InAlO3 [R3], neutral H interstitial, 40-atom cell by HSE06 -> calculated largest gap near E_F 3.850 eV, calculated energy gap between occupied and unoccupied states 0.000 eV
Sr3Au4Cu2(110) surface [C2/m, No. 12], 8.3 Å film by r2SCAN+D3(BJ)-ATM+SOC -> surface energy per unit area 1.0 J/m²
Zn2SnGeAs4(100) surface [I-4, No. 82], 11.5 Å film by HSE06 -> calculated min. direct gap 1.073 eV
ZrAu2Al2, (100) film, about 8 Å thick by PBEsol -> mean density of states in a window of roughly ±0.2 eV centred on E_F 0.593 states/eV per atom
Na2CuCl3 [I4/mmm, No. 139] by MACE-MPA-0 (machine-learned potential) -> isotropic shear modulus μ (Hill approximation) 12.51 GPa, VRH-averaged elastic modulus E 32.24 GPa, ν_VRH 0.289, polycrystalline longitudinal elastic wave velocity v_l 3.837 km s⁻¹, transverse wave speed c_T in a polycrystalline solid 2.092 km s⁻¹, Debye temperature from elastic constants 252.2 K
CdCl2-type CoCl2 [R-3m, No. 166], 2D sheet, 3 layers by r2SCAN+rVV10 -> maximum atom-resolved spin moment 2.625 μB
Cs3La3TeS5 [Cm] by HSE06 -> calculated VBM–CBM gap 3.0 eV
Y8GaGe3Te4 [R-3m, No. 166], Va_Y^0 (next to 3 Ge and 3 Te), 32-atom cell by r2SCAN+SOC -> mean density of states in a window of roughly ±0.4 eV centred on E_F 0.523 states/eV per atom